Simulation summary

Ni2CoAl3 [P3m1, no. 156]
functional: r²SCAN
stiffness matrix element C13: 72.25 GPa
stiffness matrix element C33: 323.1 GPa
stiffness matrix element C44: 68.46 GPa
highest spin magnetic moment among all atomic sites: 1.707 μ_B
Poisson's ratio (Voigt–Reuss–Hill average): 0.291
v_L (polycrystal): 6.385 km/s

Cr5Rh [P4/mmm]
functional: r²SCAN
remark: doubtful
stiffness matrix element C13: 74.63 GPa
stiffness matrix element C33: 263.3 GPa
stiffness matrix element C44: 106.7 GPa
highest spin magnetic moment among all atomic sites: 2.727 μ_B
Poisson's ratio (Voigt–Reuss–Hill average): 0.188
v_L (polycrystal): 5.875 km/s

NiAs-type PtSb
functional: GGA-PBEsol
stiffness matrix element C13: 99.66 GPa
stiffness matrix element C33: 268.4 GPa
stiffness matrix element C44: 28.26 GPa
Poisson's ratio (Voigt–Reuss–Hill average): 0.386
v_L (polycrystal): 3.840 km/s
transverse wave speed c_T in a polycrystalline solid: 1.656 km/s

MgTaOs2 [P4/mmm]
functional: HSE
stiffness matrix element C13: 133.7 GPa
stiffness matrix element C33: 292.2 GPa
stiffness matrix element C44: 95.77 GPa
Poisson's ratio (Voigt–Reuss–Hill average): 0.281
v_L (polycrystal): 4.797 km/s
transverse wave speed c_T in a polycrystalline solid: 2.650 km/s

Ni8Cd [I4/mmm, no. 139]
functional: r²SCAN
stiffness matrix element C13: 153.0 GPa
stiffness matrix element C33: 259.6 GPa
stiffness matrix element C44: 115.2 GPa
highest spin magnetic moment among all atomic sites: 0.732 μ_B
Poisson's ratio (Voigt–Reuss–Hill average): 0.308
v_L (polycrystal): 5.609 km/s

Mg2GaN [R-3m]
functional: LDA
stiffness matrix element C13: 22.07 GPa
stiffness matrix element C33: 113.5 GPa
stiffness matrix element C44: 16.68 GPa
Poisson's ratio (Voigt–Reuss–Hill average): 0.275
v_L (polycrystal): 5.762 km/s
transverse wave speed c_T in a polycrystalline solid: 3.211 km/s

kotulskite (PdTe) [P63/mmc]
functional: r²SCAN
stiffness matrix element C13: 78.02 GPa
stiffness matrix element C33: 150.0 GPa
stiffness matrix element C44: 15.43 GPa
Poisson's ratio (Voigt–Reuss–Hill average): 0.414
v_L (polycrystal): 3.826 km/s
transverse wave speed c_T in a polycrystalline solid: 1.466 km/s

Ba2OsN2 [I4/mmm, no. 139]
functional: r²SCAN
stiffness matrix element C13: 40.56 GPa
stiffness matrix element C33: 129.9 GPa
stiffness matrix element C44: 16.89 GPa
Poisson's ratio (Voigt–Reuss–Hill average): 0.315
v_L (polycrystal): 3.733 km/s
transverse wave speed c_T in a polycrystalline solid: 1.941 km/s

PbMoO4 [I4_1/amd, no. 141]
functional: GGA-PBEsol
stiffness matrix element C13: 49.96 GPa
stiffness matrix element C33: 148.7 GPa
stiffness matrix element C44: 15.70 GPa
Poisson's ratio (Voigt–Reuss–Hill average): 0.381
v_L (polycrystal): 3.931 km/s
transverse wave speed c_T in a polycrystalline solid: 1.726 km/s
lab value: PbMoO4 (I41/a): Poisson's ratio = 0.342 (298 K, Hill average from single-crystal elastic constants, ultrasonic pulse), longitudinal speed of sound = 3.83 km/s (298 K), transverse speed of sound = 1.876 km/s (298 K, Hill average from single-crystal elastic constants, ultrasonic pulse)

MgZn3SeTe3 [R3m], on the lattice of MgCd3SeTe3
functional: GGA-PBEsol
stiffness matrix element C13: 7.07 GPa
stiffness matrix element C33: 51.13 GPa
stiffness matrix element C44: 16.41 GPa
Poisson's ratio (Voigt–Reuss–Hill average): 0.174
v_L (polycrystal): 3.282 km/s
transverse wave speed c_T in a polycrystalline solid: 2.062 km/s

Ca3PbSe4 [P4/mmm, no. 123]
functional: vdW-DF-cx
stiffness matrix element C13: 16.00 GPa
stiffness matrix element C33: 124.2 GPa
stiffness matrix element C44: 21.87 GPa
Poisson's ratio (Voigt–Reuss–Hill average): 0.242
v_L (polycrystal): 4.382 km/s
transverse wave speed c_T in a polycrystalline solid: 2.557 km/s

PtTiGeSi [P4mm]
functional: GGA-PBEsol
stiffness matrix element C13: 128.4 GPa
stiffness matrix element C33: 291.3 GPa
stiffness matrix element C44: 79.84 GPa
Poisson's ratio (Voigt–Reuss–Hill average): 0.364

UAsTe [P4/nmm, no. 129]
functional: GGA-PBEsol
stiffness matrix element C13: 63.13 GPa
stiffness matrix element C33: 104.5 GPa
stiffness matrix element C44: 39.82 GPa
highest spin magnetic moment among all atomic sites: 2.017 μ_B
Poisson's ratio (Voigt–Reuss–Hill average): 0.298
v_L (polycrystal): 3.651 km/s
lab value: UAsTe (UGeTe type, I4/mmm): ordered moment = 1.6 μB (for U)

K4Na2PBi [P-6m2, no. 187]
functional: r²SCAN
stiffness matrix element C13: 7.20 GPa
stiffness matrix element C33: 30.98 GPa
stiffness matrix element C44: 8.67 GPa
Poisson's ratio (Voigt–Reuss–Hill average): 0.242
v_L (polycrystal): 3.379 km/s
transverse wave speed c_T in a polycrystalline solid: 1.970 km/s

Hf4FeCu3 [P4/mmm, no. 123]
functional: r²SCAN
stiffness matrix element C13: 111.3 GPa
stiffness matrix element C33: 190.1 GPa
stiffness matrix element C44: 53.59 GPa
highest spin magnetic moment among all atomic sites: 1.528 μ_B
Poisson's ratio (Voigt–Reuss–Hill average): 0.340
v_L (polycrystal): 4.134 km/s

NaCaSbCl6 [P312, no. 149]
functional: r²SCAN
stiffness matrix element C13: 13.99 GPa
stiffness matrix element C33: 24.14 GPa
stiffness matrix element C44: 9.16 GPa
Poisson's ratio (Voigt–Reuss–Hill average): 0.314
v_L (polycrystal): 3.548 km/s
transverse wave speed c_T in a polycrystalline solid: 1.848 km/s